1. Cu(110) on Rh2S3(010): r2SCAN+rVV10 with HSE06 band edges (remark: this method failed a lab check: a barrier's change between two metals on one substrate) n-type SBH 0.506 eV, p-type SBH 0.639 eV
2. RuAl(100)/Ag(100) junction, fit 4: r2SCAN+rVV10 work of separation 3.71 J/m², shortest interatomic distance across the interface 2.84 Å, work function of RuAl minus that of Ag 0.0439 eV